{"compound": "Mo", "space_group": "Im-3m", "system": "Ge on Mo's site at the 1/2⟨111⟩ edge dislocation, Burgers vector 1/2⟨111⟩, line along ⟨112⟩, glide plane (110), one defect per 7.7 Å of line", "method": "r²SCAN on PBEsol geometries", "remark": "this method missed its lab check in other metals", "binding energy to the dislocation (positive if they attract) [eV]": 0.98}
{"compound": "product complex of the gas-phase ligand exchange Ru(Me-amd)2(CO)2 + AlH3 → RuH(Me-amd)(CO)2 + AlH2(Me-amd)", "system": "singlet; Me-amd: N,N'-dimethylacetamidinate", "method": "ωB97X-D3(BJ)", "Al-N distance (bond that the reaction forms) [Å]": 1.95, "Al-N Mayer bond order (bond that the reaction forms)": 0.59}
{"compound": "e + Ga(OH₂) → H₂O+ + Ga- + e (ion-pair production, gas phase)", "method": "r²SCAN-D4//ωB97X-D3(BJ)", "remark": "not checked against measurements; an atom's spin-orbit lowering may be too small", "thermochemical threshold energy at 0 K [eV]": 12.18}
{"compound": "amorphous Al₂O₃ surface bearing 7.2 OH groups per nm²", "system": "full inhibitor layer of benzoic acid (bound by PhCOOH + OH* → C7H5O2* + H2O), 1.11 nm² surface unit cell, packing density 4.5 molecules/nm²", "method": "r²SCAN+rVV10", "remark": "this method missed its lab check on layers' densities and losses; one patch of a glass that a learned potential made; the slab has a lower form", "mean reaction energy per molecule [eV]": -0.68, "reaction energy of putting back the most weakly held molecule [eV]": -0.71}
{"compound": "aqueous conversion of [Pb(NH3)(OH)(H2O)2]⁺ (distorted seesaw, singlet) to [Pb(NH3)(OH)(H2O)]⁺ (trigonal pyramidal, singlet)", "system": "equation balanced using liquid H2O", "method": "r²SCAN-D4/SMD//B3LYP-D4 with no outer waters", "remark": "not checked against measurements", "standard Gibbs energy change at 25 °C [kJ/mol]": 1.2}
{"compound": "reaction of gaseous Ni(PF₃)₄ with 2 SiH₂Cl₂(g) to give solid NiSi₂, 4 PF₃(g) and 4 HCl(g)", "method": "RPBE//rev-vdW-DF2", "remark": "this method missed its lab check, putting depositions too far uphill", "electronic reaction energy [eV]": 3.34, "reaction free energy with each gas at 1 bar (200 °C) [eV]": -0.33, "reaction free energy with each gas at 1 bar (300 °C) [eV]": -1.02, "reaction free energy with each gas at 1 bar (400 °C) [eV]": -1.71}
{"compound": "gas-phase dissociative electron attachment e⁻ + InMeI → InI + CH3⁻", "method": "B2GP-PLYP-D3(BJ)//ωB97X-D3(BJ)", "remark": "not checked against measurements", "thermochemical threshold energy at 0 K [eV]": 0.60}
{"compound": "wurtzite-structure Al₀.₆₇Sc₀.₃₃N with 8.33% of its cation sites occupied by Ga", "system": "stress-free, single Al₂₈Sc₁₆Ga₄N₄₈ special quasirandom structure, collective polarization reversal through the hexagonal-BN-like intermediate", "method": "DFT (r2SCAN)", "remark": "the same calculation in r2SCAN+rVV10 missed its lab check; real films switch at far lower fields", "intrinsic coercive field from the path's steepest slope (forward) [MV/cm]": 14.6, "intrinsic coercive field from the path's steepest slope (backward) [MV/cm]": 14.8}
{"compound": "wurtzite GaN with 33.3% Zn and 16.7% Nb on the cation sublattice", "system": "no applied stress, one SQS realization with cell contents Ga₂₄Zn₁₆Nb₈N₄₈, uniformly poled (one domain)", "method": "DFT (LDA)", "remark": "the same calculation in r2SCAN+rVV10 missed its lab check", "piezoelectric constant d33 [pm/V]": 10.3, "piezoelectric constant d31 [pm/V]": -3.9, "piezoelectric constant d15 [pm/V]": -2.8, "piezoelectric constant d33,f of a clamped film (along c) [pm/V]": 6.86}
{"compound": "IrGe", "space_group": "Pnma", "system": "r2SCAN structure, axes b < a < c", "method": "DFT (r2SCAN)", "mean Fermi velocity [×10⁵ m/s]": 5.94}
{"compound": "the gas-phase dissociative electron attachment e⁻ + As(NMe2) → As + NMe2⁻", "method": "B2GP-PLYP-D3(BJ)//ωB97X-D3(BJ)", "remark": "not checked against measurements; a ground state's spin is unsure", "thermochemical threshold energy at 0 K [eV]": 1.76}
{"compound": "amorphous SiO2 with 4.1 OH per nm²", "system": "reaction O-H* + Hf(NEtMe)4 → O-Hf(NEtMe)3* + HNEtMe (Hf(NEtMe)4 = tetrakis(ethylmethylamido)hafnium) at a full inhibitor layer of butylphosphonic acid (bound by BuPO3H2 + OH* → PC4H10O3* + H2O; 3.4 per nm²), less one molecule per cell,, 1.45 nm² cell, gas at 10 Pa", "method": "transition-state theory on optB88-vdW//r²SCAN+rVV10", "remark": "not checked against measurements; an unconfirmed saddle; one patch of a glass that a learned potential made; the slab has a lower form; with estimated vibrations", "log10 of the rate constant of the reaction from the adsorbed state in s⁻¹ (250 °C)": 4.7}
{"compound": "amorphous Si₃N₄ with 4.3×10¹⁴ cm⁻² NH₂ and 4.3×10¹⁴ cm⁻² NH", "system": "MoO2Cl2 adsorbed on a full inhibitor layer of CF3C2H4SH (bound by CF3C2H4SH + NH2* → C3H4SF3* + NH3; 3.4 per nm²), 1.16 nm² supercell, gas pressure 10 Pa", "method": "transition-state theory on HSE06-D3(BJ)//r²SCAN+rVV10", "remark": "not checked against measurements; one patch of a glass that a learned potential made; the slab has a lower form; with estimated vibrations", "log10 of the equilibrium fractional coverage by the intact molecule, ignoring reactions (400 °C)": -9.4}
{"compound": "Ni substituting for W at the Σ7 (321)[-111] symmetric tilt grain boundary in bcc W", "system": "boundary area 0.38 nm² per nickel atom, laterally clamped tension normal to the boundary at 0 K, bicrystal with 60 sites, least width 5.5 Å, boundary spacing 13 Å, clean bicrystal length as gauge length, tension counted positive", "method": "DFT (r2SCAN)", "normal stress (at 0% strain) [GPa]": 7.0, "normal stress (at 3% strain) [GPa]": 17.4, "normal stress (at 6% strain) [GPa]": 25.5, "normal stress (at 9% strain) [GPa]": 31.5, "normal stress (at 9.75% strain) [GPa]": 32.6}
{"compound": "a-SiC:H with 42 at.% H (modeled as Si₄₀C₄₄H₆₀)", "system": "reaction Si-Si + HCl → Si-Cl + H-Si of one molecule with one Si-Si bond, at one 2.28 Å bond picked for a low transition state, with the attacked Si bonded to 2 C and 2 Si, and the leaving Si to 3 C and 1 Si at angles of 103°, 112° and 117° to the bond, at the transition state", "method": "r²SCAN+rVV10", "remark": "the glass is a bond-switching model; other bonds change too", "Bader charge of the attacked Si [e]": 1.69, "Bader charge of the leaving Si [e]": 2.38, "Bader charge of the molecule's Cl [e]": -0.58, "Bader charge of the transferred H [e]": -0.44}
{"compound": "Al_Ni substitutional defect in amorphous Zr₆₁Ni₃₉", "system": "mean value over the sites sampled", "method": "RPBE on r²SCAN geometries", "remark": "not checked against measurements; a learned potential made the glass; only 2 sites gave a value; sites were chosen for an easy hop of the host's atom", "barrier to hop into a neighbouring Ni vacancy [eV]": 0.16}
{"compound": "the gas-phase dissociation CoI2 → CoI + I", "method": "CCSD(T)//ωB97X-D3(BJ)", "remark": "not checked against measurements; includes a large, rough spin-orbit shift", "bond dissociation energy at 0 K [eV]": 2.99}
{"compound": "polar orthorhombic (Pca21) HfO2 with Pb on 3.12% of the cation sites and compensating vacancies on 1.56% of the O sites", "system": "stress-free, one quasi-random Hf31PbO63 cell", "method": "hybrid DFT (HSE06)", "remark": "not checked against measurements", "lattice constant a [Å]": 5.262, "lattice constant b [Å]": 5.033, "lattice constant c [Å]": 5.080}
{"compound": "La_Hf–V_O pair at the 180° (010) DW in polar o-phase Hf₀.₅Zr₀.₅O₂ (Pca2_1)", "system": "Pbca-like DW, reversed tetragonal mode, in-register polar layers, c-layered cations, q = +1, pair at nonpolar parent positions (0, 0, 0) and (-0.25, -0.25, -0.25), O site (CN = 3), A_DW = 53 Å² per pair, DW motion via the through-cation-plane O path", "method": "LDA on r²SCAN+rVV10 geometries", "remark": "not checked against measurements", "barrier for the same area of wall without the defect [eV]": 0.766}
{"compound": "3C polytype of SiC (F-43m) with arsenic substituting for 3.12% of the carbon at a dopant density of 1.5×10²¹ cm⁻³", "system": "neutral dopants in a periodic supercell, undoped r2SCAN lattice parameters, without SOC", "method": "LAK on r²SCAN geometries", "remark": "not checked against measurements", "Fermi level above the conduction band edge (undoped host with as many electrons in jellium) [eV]": 0.631}
{"compound": "the gas-phase ion-pair formation e⁻ + Ir(C2H4)2 → Ir(C2H4)⁻ + C2H4⁺ + e⁻", "method": "ωB97M-V//ωB97X-D3(BJ)", "remark": "not checked against measurements; a ground state's spin is unsure; spin-contaminated", "thermochemical threshold energy at 0 K [eV]": 11.98}
{"compound": "an adlayer of C2H5 on Al-terminated RuAl(100)", "system": "1.07 nm² cell", "method": "optB88-vdW//rev-vdW-DF2", "remark": "not checked against measurements; a forced packing, past saturation", "mean formation energy per adsorbate (10.2 per nm², against CH4(g) and H2(g)) [eV]": 1.84, "mean formation energy per adsorbate (11.2 per nm², against CH4(g) and H2(g)) [eV]": 2.23}
{"compound": "bond-breaking step that turns adsorbed SiH₂I₂ into adsorbed SiHI₂ plus hydrogen adatom on Co/Si-terminated CoSi₂(110)", "method": "harmonic transition-state theory on r²SCAN+rVV10//rev-vdW-DF2", "remark": "the same calculation in rev-vdW-DF2 missed its lab check on barriers; it probably has a faster way to split; no saddle was found on the path", "log10 of the forward rate constant in s⁻¹ (200 °C)": 10.3, "log10 of the forward rate constant in s⁻¹ (300 °C)": 10.9, "log10 of the forward rate constant in s⁻¹ (400 °C)": 11.3, "log10 of the backward rate constant in s⁻¹ (300 °C, per site at unit coverages)": 1.0, "log10 of the reaction probability per collision from the gas (300 °C)": 0.0}
{"compound": "Si dangling bond (backed by three O) with added H near the interface of SiO2 on Si0.75Ge0.25(110) strained to Si", "system": "a-SiO₂ side of interface 2, d = 4.3 Å", "method": "HISS", "remark": "one site in one model; a lower structure may be missing; the same calculation in HSE06 missed its lab check", "binding energy (positive if bound) relative to a free H atom (charge 0 before and after) [eV]": 4.32, "binding energy (positive if bound) relative to a free H atom (Fermi level at the VBM of Si0.75Ge0.25) [eV]": 3.53, "binding energy (positive if bound) relative to a free H atom (Fermi level at mid-gap of Si0.75Ge0.25) [eV]": 4.11, "binding energy (positive if bound) relative to a free H atom (Fermi level at the CBM of Si0.75Ge0.25) [eV]": 4.32}
{"compound": "(0001) face of wurtzite-structure ZnO after hydroxylation, carrying 5.6 OH bridges per nm²", "system": "surface O atom (bonded to 2 H and Zn; donating an H bond to Cl, donating an H bond to O; 0.7 Å above the adsorbate-free surface's top heavy atom) beside reacted SiCl4 (split into Cl3Si (on O) and Cl (on Zn)), at a coverage of 0.92/nm²", "method": "PBEsol ΔSCF on r²SCAN+rVV10 geometries", "remark": "its lab check passed, but had no case like this; the slab has an unscreened polarization field; the slab's own field lowers the top's lines by roughly 0.2 eV against the substrate's; other products may be lower", "core-level O 1s binding energy (from the vacuum level of the adsorbate-free surface, calibrated to one measured line) [eV]": 536.26, "core-level O 1s binding-energy shift (relative to the substrate's own line) [eV]": 2.73}
{"compound": "oxidative addition Ir(acac)(CO)₂ (g) + CH₃OH (g) → IrH(CH₃O)(acac)(CO)₂ (g)", "system": "acac: acetylacetonate", "method": "ωB97X-D3(BJ)", "O-H distance (broken bond, in the product) [Å]": 2.59, "O-H Mayer bond order (broken bond, in the product)": 0.00, "Ir-O distance (new bond in the product) [Å]": 1.99, "Ir-O Mayer bond order (new bond in the product)": 0.68, "Ir-H distance (new bond in the product) [Å]": 1.57, "Ir-H Mayer bond order (new bond in the product)": 0.88}
{"compound": "amorphous indium gallium zinc oxide with an atomic ratio of In:Ga:Zn = 1:1:4", "system": "Zn atom (bonded to 4 O; 2.87 Å from the defect) at an O vacancy holding two H (charge +2; as one H on metal and a hydroxyl; the missing O was bonded to 1 Ga and 2 Zn; nearest metals Ga at 1.8 Å, Zn at 1.9 Å, Zn at 2.9 Å, Ga at 3.3 Å and Zn at 3.4 Å)", "method": "DFT (r2SCAN)", "remark": "not checked against measurements; a learned potential made the glass; without the cell's charged background, about 0.2 eV higher per unit of positive charge; with the core hole its sign may differ", "initial-state Zn 1s binding-energy shift (relative to its element's mean in the defect-free film) [eV]": 0.59, "initial-state Zn 1s binding-energy shift (relative to the same atom without the defect) [eV]": 0.68}
{"compound": "second transition state in the aqueous cleavage of the Ti-N bond of Ti(OH)3-NHTi(OH)3 (a cluster model of the oxidised surface of a nitride of Ti) by oxalic acid", "system": "3 further explicit waters, etchant at 1 mol/L, a path on which the metal first binds the new group; at this point: Ti-O forms", "method": "ωB97M-V/SMD//B3LYP-D4", "Ti-N Wiberg bond order (bond to the leaving group)": 0.50, "intrinsic atomic orbital charge on the central Ti [e]": 1.49, "intrinsic atomic orbital charge on the leaving N [e]": -0.92, "Ti-O Wiberg bond order (forming bond)": 0.03}
{"compound": "wurtzite GaN with 8.33% Be on the cation sublattice and 8.33% O on the anion sublattice", "system": "no applied stress, one SQS realization with cell contents Ga₄₄Be₄N₄₄O₄, uniformly poled (one domain)", "method": "r²SCAN+rVV10", "clamped-ion piezoelectric constant e33 [C/m²]": -0.83, "internal-strain part of the piezoelectric constant e33 [C/m²]": 1.78, "clamped-ion elastic constant C33 [GPa]": 465}
{"compound": "perovskite-structured GdScO₃", "system": "+2% biaxially strained (001) film, P21/m structure, pseudo-cubic axes a ≤ b, single-domain fixed-strain response at 0 K", "method": "DFT-PBEsol", "remark": "not checked against measurements", "mean static permittivity": 28.0, "static permittivity normal to the film": 22.4, "static permittivity along a": 28.9, "static permittivity along b": 32.7, "static permittivity along c": 22.3}
{"compound": "bixbyite indium sesquioxide", "space_group": "Ia-3, #206", "system": "Ta_In, lowest-energy configuration for each charge state", "method": "hybrid DFT (HSE06)", "remark": "not checked against measurements", "lowest principal value of the elastic dipole (positive if it expands the crystal) (charge +2, Fermi level at the valence band top) [eV]": -2.2, "middle principal value of the elastic dipole (positive if it expands the crystal) (charge +2, Fermi level at the valence band top) [eV]": -2.0, "highest principal value of the elastic dipole (positive if it expands the crystal) (charge +2, Fermi level at the valence band top) [eV]": -1.7}
{"compound": "gas-phase reaction Hf(CH3O)(MeCp)2(CH3) → Hf(HCHO)(MeCp)2 + CH4", "method": "PBE0-D3(BJ)", "remark": "not checked against measurements", "reaction enthalpy at 298 K [kJ/mol]": 101.1, "reaction entropy at 298 K and 1 bar [J/(mol K)]": 115}